{"formula": "β-Si3N4(0001) with 6.0 NH2 and 6.0 NH per nm²", "case": "band of the bend of CH bonded to two C and Hf (the 4th highest in wavenumber of 5 such; 2 modes per cell) at the reacting site after the step N-H* + HfCp(NMe2)3 → N-Hf(C5H5)(NMe2)2* + HNMe2, 1.5 nm² cell", "xc": "DFT (PBEsol)", "remark": "such values missed their lab check in r2SCAN+rVV10; the product may have lower forms", "intensity-weighted band centre (harmonic) [cm-1]": 888}